DFT results

| Crystal | Symmetry | Case | Method | Remark | Result |
|---|---|---|---|---|---|
| Ta4Al2CN | P-3m1, no. 164 | - | PET-OMat-S (machine-learned potential) | - | elastic constant C44 135.2 GPa; Poisson's ratio (Hill) 0.287; longitudinal sound speed in the polycrystalline material 5.114 km/s; transverse sound velocity vt of the polycrystalline aggregate 2.796 km/s; Debye temperature derived from elastic moduli 382.2 K |
| Al2Ga2NAs3 | Cm | - | r2SCAN meta-GGA | without LO-TO splitting | highest Γ-point phonon frequency 530 cm⁻¹ |
| BiSbSeTe2 | P2/m, no. 10 | -0.75% uniaxial strain along [010] | HSE06+D3(BJ) | - | theoretical lowest direct band-gap energy E_dir 0.216 eV; strain energy 0.342 meV atom⁻¹; tension-positive uniaxial stress -0.499 GPa |
| HgIn4Sb4S | R3m | +1% uniaxial strain along [1-100] | DFT (PBEsol) | - | frequency of the lowest Γ-point optical mode (negative values denote imaginary frequencies) 15.91 cm⁻¹ |
| GaBAl4N6 | Cm, no. 8 | - | DD-RSH-CAM | - | theoretical energy gap 5.20 eV |
| SrPbCu2P2 | P-3m1, no. 164 | - | HSE06 hybrid DFT | - | elastic constant C33 103.4 GPa; elastic constant C44 39.27 GPa; Poisson's ratio (Hill) 0.249; longitudinal sound speed in the polycrystalline material 4.470 km/s; transverse sound velocity vt of the polycrystalline aggregate 2.585 km/s; Debye temperature derived from elastic moduli 312.2 K |
| CaZr2TeO8 | Cmmm, no. 65 | +3% biaxial strain in the (001) plane, other dimensions held | HSEsol | without LO-TO splitting | highest Γ-point phonon frequency 755 cm⁻¹ |
| Ta6O | C2/m, no. 12 | +2.4% biaxial strain in the (001) plane | HSE12s+SOC | - | V/N 16.6 Å³/atom |
| Na2PbSb2 | Ibam, no. 72 | - | r2SCAN meta-GGA | - | frequency of the lowest Γ-point optical mode (negative values denote imaginary frequencies) -32.70 cm⁻¹ |
| Ga2AlNAs2 | I-4m2 | at 10 GPa | HSE06 hybrid DFT | - | theoretical lowest direct band-gap energy E_dir 0.897 eV |
| HfZr3Se6Te2 | P3m1, no. 156 | - | HSE06+D3(BJ) | - | V/N 24.8 Å³/atom |
| ZrFeRhGa | F-43m, no. 216 | at 9 GPa | PET-OMAD-S (machine-learned potential) | - | frequency of the lowest Γ-point optical mode (negative values denote imaginary frequencies) 205.9 cm⁻¹ |
| chalcopyrite CdSnSb2 | - | +2.4% biaxial strain in the (100) plane | N12-SX | - | theoretical energy gap 0.00 eV |
| SiO2 | C2, no. 5 | -2.4% biaxial strain in the (010) plane | Tersoff (force field) | - | strain energy 6.622 meV atom⁻¹; mean in-plane normal stress in the tension-positive convention -2.657 GPa |
| LaAuGa2 | R-3m, no. 166 | +3% biaxial strain in the (0001) plane | HSE06 hybrid DFT | - | density of states within about 0.2 eV of the Fermi energy 0.381 states/eV per atom; average band velocity magnitude at EF 6.457 10⁵ m/s; strain energy 20.79 meV atom⁻¹; mean in-plane normal stress in the tension-positive convention 4.371 GPa |
| MnNbVO6 | P1, no. 1 | - | r2SCAN meta-GGA | - | largest local magnetic moment (spin contribution) 4.359 Bohr magnetons |
| AlIn3N2PAs | P1 | -3% uniaxial strain along [001], other dimensions held | r2SCAN+D3(BJ)-ATM | - | theoretical energy gap 0.69 eV |
| HfPdNiAl | F-43m, no. 216 | - | DFT (PBEsol) | - | theoretical energy gap 0.00 eV |
| W4Cr | I4/m, no. 87 | - | HSE06 hybrid DFT | - | V/N 15.0 Å³/atom |
| HfW2C2 | R-3m | - | WC | - | density of states within about 0.2 eV of the Fermi energy 0.440 states/eV per atom |
| Na2ZnSnCl6 | R3 | on the lattice of Na2CdSnCl6 | r2SCANh | - | theoretical lowest direct band-gap energy E_dir 4.106 eV |
| MgHg3TeSe3 | Cm, no. 8 | - | r2SCAN meta-GGA | - | frequency of the lowest Γ-point optical mode (negative values denote imaginary frequencies) 18.49 cm⁻¹ |
| Co3PdGeSi3 | R3 | - | HSE06 hybrid DFT | - | V/N 11.6 Å³/atom |
| ilmenite-type NaMnCl3 | - | - | WC | - | magnetization M 1.00 μB/atom |
| HfZr2VN4 | Pmmm, no. 47 | - | DFT (PBEsol) | without LO-TO splitting | highest Γ-point phonon frequency 589 cm⁻¹ |
| NaLi2O9 | Imm2, no. 44 | - | DFT (PBEsol) | - | bulk modulus B 38 GPa |
| TeO3 | R-3c, no. 167 | -0.8% biaxial strain in the (10-10) plane | DFT (PBEsol) | - | frequency of the lowest Γ-point optical mode (negative values denote imaginary frequencies) 198.2 cm⁻¹; direction-averaged optical dielectric constant 5.286; long-wavelength refractive index n∞ averaged over polarisation directions 2.299 |
| MgCdHg2S4 | Cm | - | r2SCAN meta-GGA | - | heat of formation -0.73 eV atom⁻¹ |
| ordered Sn0.25Ge0.75 | P-4m2, no. 115 | +3.38% shear strain between [110] and [001] | TPSS | - | density of states within about 0.2 eV of the Fermi energy 0.058 states/eV per atom |
| CuRhSe2 | R-3m, no. 166 | - | DFT (PBEsol) | - | V/N 16.6 Å³/atom |
| CrAu4 | C2/m, no. 12 | +4.5% biaxial strain in the (001) plane | SevenNet-l3i5 (machine-learned potential) | - | highest Γ-point phonon frequency of the simulation cell 153.0 cm⁻¹ |
| BaAuAs | P-6m2 | - | r2SCAN meta-GGA | - | V/N 27.6 Å³/atom |